First-principles data

With r2SCAN on r2SCAN+rVV10 geometries, we obtain for a freestanding (111)-oriented monoclinic HfO₂ (P21/c) thin film with a thickness of 5 cation layers (surface substitution 3 O → 2 N, coverage 1 per 49 Å² on each side) (remark: not checked against measurements) a specific surface energy (mean of both faces, relative to the crystal and free NH3 and H2O at 0 K) of 3.28 J/m², an excess energy over the bulk monoclinic (P21/c) polymorph and free NH₃ and H₂O molecules at 0 K of 995.7 meV per cation, an oxygen-to-nitrogen exchange reaction energy of the bare film with NH₃, evolving H₂O, per 3 O replaced by 2 N (negative when favoured) of 5.447 eV and a vacuum-level difference ΔE_vac between the two sides (absolute value) of 0.00 eV.